First-principles data

Q: What does LDA give for trigonal C$_2$Si$_3$Sn$_3$ (P3m1)?
A: The ΔH$_f$ is 0.30 eV per atom.

Task: estimate the PET-OMat-S (machine-learned potential) result for FeCoNi2 (Cmmm).
Answer: ΔH$_f$ -0.04 eV per atom